Simulation summary

We ran HSE06 on V5Mo2 [I4/mmm] (at the lattice parameters of Ta5Mo2) and found that its lowest optical phonon frequency at Γ (imaginary shown as negative) is -130.3 cm⁻¹.
We ran r²SCAN on NbRu2Pt [P4/mmm] ([100]–[001] shear strain: +3.38%) and found that its lowest optical phonon frequency at Γ (imaginary shown as negative) is 114.3 cm⁻¹.
We ran rVV10 on Sb4Se3 [Pnma] (at 0.5 GPa) and found that its lowest optical phonon frequency at Γ (imaginary shown as negative) is 19.68 cm⁻¹.
When ScTiN2 [R-3m] is calculated with PET-MAD-S 1.6 (machine-learned potential), the lowest optical phonon frequency at Γ (imaginary shown as negative) is 228.9 cm⁻¹.
We ran r2SCAN+rVV10 on PbP2Te4 [R-3m] (at the lattice parameters of PbAs2Te4) and found that its lowest optical phonon frequency at Γ (imaginary shown as negative) is -85.15 cm⁻¹.
When Zr3MnO [Pm-3m] (-3% uniaxial strain along [110]) is calculated with r²SCAN, the lowest optical phonon frequency at Γ (imaginary shown as negative) is 140.5 cm⁻¹.
When K2NaRhI4Br2 [C2/m] is calculated with PBEsol, the lowest optical phonon frequency at Γ (imaginary shown as negative) is -31.30 cm⁻¹, the average high-frequency dielectric constant is 4.040 and the orientationally averaged refractive index in the long-wavelength limit is 2.010.
We ran r²SCAN on B6P2AsSb3 [P3m1] ((10-10)-plane biaxial strain: -2.4%) and found that its lowest optical phonon frequency at Γ (imaginary shown as negative) is 65.59 cm⁻¹.
When CaYIr2Ga [Imm2] (+1.5% shear strain between [001] and [100]) is calculated with PET-MAD-S 1.6 (machine-learned potential), the lowest optical phonon frequency at Γ (imaginary shown as negative) is 84.72 cm⁻¹.
We ran PET-MAD-S 1.6 (machine-learned potential) on Na2GaI3 [Immm] and found that its lowest optical phonon frequency at Γ (imaginary shown as negative) is 26.66 cm⁻¹.
Experimentally, ThO2 (Fm-3m) has a thermal conductivity of 10 W/(m K) (cubic, ceramic, 293 K). We ran PBEsol on ThO2 [Fm-3m] and found that its lowest optical phonon frequency at Γ (imaginary shown as negative) is 282.9 cm⁻¹, its isotropic average of the lattice thermal conductivity tensor at 300 K is 17.76 W m-1 K-1 and its average lattice thermal conductivity of the isotopically pure crystal at 300 K is 17.78 W m-1 K-1.
We ran Stillinger-Weber (force field) on Zn6HgSe3Te4 [R3m] and found that its lowest optical phonon frequency at Γ (imaginary shown as negative) is 23.81 cm⁻¹.
We ran PBEsol on double perovskite tricalcium tungstate ((100)-plane biaxial strain: +2.4%) and found that its lowest optical phonon frequency at Γ (imaginary shown as negative) is 71.17 cm⁻¹.
When hafnium monosulfide (HfS) [I41md] (at the lattice parameters of TiS) is calculated with r²SCAN, the lowest optical phonon frequency at Γ (imaginary shown as negative) is 150.0 cm⁻¹.
When RhNi2Ag3 [P4/mmm] (at the lattice parameters of RhNi2Zn3) is calculated with r²SCAN, the lowest optical phonon frequency at Γ (imaginary shown as negative) is 127.6 cm⁻¹.
We ran r²SCAN on zirconium disilicide (ZrSi2) [Cmcm] (at 12 GPa) and found that its lowest optical phonon frequency at Γ (imaginary shown as negative) is 179.3 cm⁻¹.
When Ta4Mo3 [I4/mmm] is calculated with HSE06, the lowest optical phonon frequency at Γ (imaginary shown as negative) is 31.85 cm⁻¹.
We ran PET-MAD-S 1.6 (machine-learned potential) on ordered Si0.5Ge0.125Sn0.375 [P2] and found that its lowest optical phonon frequency at Γ (imaginary shown as negative) is 60.89 cm⁻¹.
When ScInSe2 [P63/mmc] (on the lattice of ScInS2) is calculated with r²SCAN, the lowest optical phonon frequency at Γ (imaginary shown as negative) is 49.69 cm⁻¹.
We ran MACE-MPA-0+D3(BJ) (machine-learned potential) on Be2CdHgTe4 [I-4] and found that its lowest optical phonon frequency at Γ (imaginary shown as negative) is 38.53 cm⁻¹.
When Cs3TaS2Se2 [Fmm2] is calculated with HSE06, the lowest optical phonon frequency at Γ (imaginary shown as negative) is 32.82 cm⁻¹.
We ran PBEsol on Pt3Au6ZnHg2 [Cmm2] (-2% biaxial strain in the (100) plane) and found that its lowest optical phonon frequency at Γ (imaginary shown as negative) is 48.25 cm⁻¹.
We ran PBEsol on In2AlP2As [P3m1] and found that its lowest optical phonon frequency at Γ (imaginary shown as negative) is 48.63 cm⁻¹.
When TiNiCoAl [F-43m] is calculated with HSE06 (remark: doubtful: a missing or small moment may come from starting with too little spin, or none), the lowest optical phonon frequency at Γ (imaginary shown as negative) is 143.7 cm⁻¹.
When Ag2NiAl3 [P4/mmm] is calculated with HSE06, the lowest optical phonon frequency at Γ (imaginary shown as negative) is 62.10 cm⁻¹.
When Ag3H2F [Immm] (at 1.5 GPa) is calculated with r²SCAN, the lowest optical phonon frequency at Γ (imaginary shown as negative) is -87.69 cm⁻¹.
When HfMoS4 [C2/c] is calculated with r2SCAN+rVV10, the lowest optical phonon frequency at Γ (imaginary shown as negative) is -134.4 cm⁻¹.
We ran rev-vdW-DF2 on PdInSn [F-43m] and found that its lowest optical phonon frequency at Γ (imaginary shown as negative) is 124.5 cm⁻¹.
We ran r²SCAN on CdIn4P4S [R3m] and found that its lowest optical phonon frequency at Γ (imaginary shown as negative) is 36.74 cm⁻¹.
When RuNi2Si3 [P4/mmm] is calculated with MACE-MPA-0 (machine-learned potential), the lowest optical phonon frequency at Γ (imaginary shown as negative) is 83.45 cm⁻¹.
When Sc2AlN [P63/mmc] is calculated with PBEsol, the lowest optical phonon frequency at Γ (imaginary shown as negative) is 82.12 cm⁻¹, the e-ph resistivity at 300 K (I ∥ ab) is 20.19 μΩ cm, the phonon contribution to the c-axis resistivity at 300 K is 86.76 μΩ cm, the electron-phonon coupling constant λ is 0.439 and the mean free path le of conduction electrons at 300 K is 4.902 nm.
We ran PBEsol on ZnCd3SeTe3 [R3m] and found that its lowest optical phonon frequency at Γ (imaginary shown as negative) is 24.09 cm⁻¹.